First-principles data

| Compound | Case | Functional | Remark | Harmonic vibrational frequency [cm-1] |
|---|---|---|---|---|
| α-cristobalite SiO2(101) with 4.9 single silanols per nm² | band of the Si-O stretch of OH bonded to Si (mixed with the bend of OH bonded to Si; motion of the slab's own bonds; the lower in wavenumber of 2 such; one mode per cell) at the reacting site after the step O-HfCl3* + H2O2 → O-HfCl2(OOH)* + HCl (earlier: HfCl4 binds at O-H and loses Cl as HCl), 1.6 nm² cell | HSE06-D3(BJ) | such values missed their lab check in r2SCAN+rVV10; the product may have lower forms | 908 |